Compound & Symmetry & Method & Result \\
\hline
Y2AgAuS4 & P-6m2 & r2SCAN + spin-orbit coupling & valence spin splitting 0.00 meV; conduction spin splitting 0.00 meV; conduction spin splitting coefficient α 0.07 eV Å \\
strontium aluminum hafnium oxide Sr3Al2HfO8 & No. 164 & r2SCAN + spin-orbit coupling & valence spin splitting 0.00 meV; valence spin splitting coefficient α 0.00 eV Å; conduction spin splitting 0.00 meV; conduction spin splitting coefficient α 0.00 eV Å \\
copper zinc bromide CuZnBr3 & No. 12 & r2SCAN + spin-orbit coupling & valence spin splitting 0.00 meV; valence spin splitting coefficient α 0.00 eV Å; conduction spin splitting 0.00 meV; conduction spin splitting coefficient α 0.00 eV Å \\
barium titanium tantalum oxide Ba2Ti3Ta4O18 & No. 14 & r2SCAN + spin-orbit coupling & valence spin splitting 0.00 meV; valence spin splitting coefficient α 0.00 eV Å; conduction spin splitting 0.00 meV; conduction spin splitting coefficient α 0.00 eV Å \\